Simulation summary

When neutral interstitial C in Fe7B3 (#186) (40-atom supercell) is calculated with r²SCAN, the largest host-atom relaxation distance is 0.072 Å. When the neutral Se self-interstitial in La5GeSe4 (#87) (30-atom supercell) is calculated with r²SCAN (remark: doubtful: the result may have an error that comes from the set-up or the analysis), the largest host-atom relaxation distance is 2.631 Å. When the neutral Ba self-interstitial in Ba2RuN2 (#139) (25-atom supercell) is calculated with r²SCAN, the largest host-atom relaxation distance is 0.572 Å. We ran r²SCAN on the neutral At self-interstitial in La2Cl5At (#6) (32-atom supercell) and found that its largest host-atom relaxation distance is 0.694 Å.